Calculated properties

Within HISS, the Cs2TeCl4Br2 (1 0 0) surface (I4/mmm) (15.1 Å thick) (remark: doubtful: it includes the strain energy of another functional's geometry) is found to have a surface formation energy of 0.1 J m⁻². Within DFT-LDA, TiZr3O (Pm-3m) is found to have a N(E) within ~0.4 eV of EF of 0.938 states/eV per atom. Within DFT (PBEsol), a neutral Ta-on-Al antisite defect (Ta_Al) (site 1 of 2) in Al3Pt12Ta (P4/mmm) (32-atom supercell) is found to have a N(E) within ~0.4 eV of EF of 0.366 states/eV per atom. A neutral Ru-on-Ga antisite in ZrRuPdGa (I-4m2) (32-atom cell, from the pure elements) was studied in r2SCAN meta-GGA, where its energy of formation equals 1.8 eV.